Computed values

Calculations on the Cu-Cu pair (Cu on Ru's site) in hexagonal ruthenium metal (P6₃/mmc) (96-site supercell, 2.69 Å apart, on lattice sites 2.71 Å apart, sharing 4 host neighbours) with DFT-r2SCAN (remark: this method missed its lab check on indium's pairs in Cu and Ag) yield a binding energy (positive if they attract) of 0.199 eV.